Calculated properties

Within HSE06+D3(BJ)-ATM, a neutral O vacancy (V<sub>O</sub>) (site 2 of 10) in YScSiO<sub>5</sub> in C2, no. 5 (32-site supercell) is found to have a calculated largest energy gap near the Fermi level of 4.100 eV and a calculated gap between the highest occupied and lowest unoccupied levels of 2.174 eV.

the TaPbSe<sub>2</sub>(11-20) surface in P-6m2, no. 187 (3.4 Å thick layer) was studied in r2SCAN+rVV10, where its E<sub>vac</sub> − E<sub>F</sub> equals 4.56 eV.

Neutral Si on the Ge site (Si<sub>Ge</sub>) in Ge<sub>3</sub>Si<sub>3</sub>N<sub>8</sub> in R-3m, no. 166 (vs. pure elements, 28 atoms/cell) was studied in LDA, where its defect formation energy equals -2.62 eV.

Within PBEsol, neutral Al on the P site (Al<sub>P</sub>) in GaAl<sub>3</sub>PAs<sub>3</sub> in R3m, no. 160 (vs. pure elements, 32 atoms/cell) (remark: doubtful: it includes the strain energy of another functional's geometry) is found to have a defect formation energy of 2.87 eV.

Within revPBE, the (11-20) surface of NiAs-type CrSb in P63/mmc (4.0 Å film) is found to have an E<sub>vac</sub> − E<sub>F</sub> of 4.97 eV.

Within PBE, the alpha-Co(10-10) surface (8.6 Å thick layer) is found to have a magnetic moment of 1.69 μB/atom.

Hf<sub>3</sub>Zn<sub>2</sub>CoGa<sub>3</sub> in P-6, no. 174 was studied in PBEsol, where its density of electronic states g(E) within roughly 0.4 eV on either side of the Fermi level equals 0.478 states/eV per atom.

Experimentally, Si (Fd-3m) has a band gap of 1.17 eV (0 K). Within HSE06, diamond cubic Si is found to have a calculated largest energy gap near the Fermi level of 1.225 eV and a calculated gap between the highest occupied and lowest unoccupied levels of 1.225 eV.

C-site N (N<sub>C</sub>) in Ti<sub>3</sub>C<sub>2</sub>Si in P6<sub>3</sub>/mmc, no. 194 (site fraction 1/16) was studied in r2SCAN, where its energy of substitution equals -1.91 eV.

Within MACE-MPA-0 (machine-learned potential), Fe<sub>3</sub>CoB<sub>4</sub> in Pmn2<sub>1</sub>, no. 31 is found to have a Voigt–Reuss–Hill shear modulus of 159.0 GPa, a VRH Young's modulus of 395.6 GPa and a highest Γ-point phonon frequency of the simulation cell of 722.7 cm-1.

A neutral W vacancy (V<sub>W</sub>) (site 1 of 2) in WMoN<sub>2</sub> in P3m1, no. 156 (32-site supercell) was studied in optB88-vdW, where its density of electronic states g(E) within roughly 0.4 eV on either side of the Fermi level equals 0.373 states/eV per atom.

Within PBE, N-site O (O<sub>N</sub>) (site 2 of 2) in beta-Si<sub>3</sub>N<sub>4</sub> (site fraction 1/16) (remark: doubtful) is found to have a total magnetic moment per cell of 0.107 μ_B and a largest on-site spin moment of 0.011 μ_B.

Na<sub>3</sub>CaYSe<sub>4</sub> in P-43m, no. 215 was studied in PBEsol, where its a-axis lattice constant equals 6.481 Å.

the MgCdSSe(11-20) surface in R3m, no. 160 (6.2 Å thick layer) was studied in WC, where its electron affinity χ equals 3.58 eV.

Within PBE+D3(BJ), Ag-site Pb (Pb<sub>Ag</sub>) in CsAgO in I4/mmm, no. 139 (Pb doping level: 8.33%) is found to have a total magnetic moment per cell of 1 μ_B and a largest on-site spin moment of 0.703 μ_B.

the RuB2-type OsB<sub>2</sub>(100) surface (5.8 Å thick layer) was studied in PBE, where its density of electronic states g(E) within roughly 0.2 eV on either side of the Fermi level equals 0.335 states/eV per atom.